DFT results

Mg14AlSb (space group P-6m2) (-2.4% (10-10) biaxial strain) was studied in PBE, where its lattice constant c equals 9.901 Å, its density equals 2.319 g/cm³, its mean distance to the nearest neighbour equals 3.059 Å, its shortest distance from Mg to its first shell of neighbours equals 3.036 Å, its longest distance from Mg to its first shell of neighbours equals 3.266 Å and its strain normal to the (10-10) plane equals 2.230 %.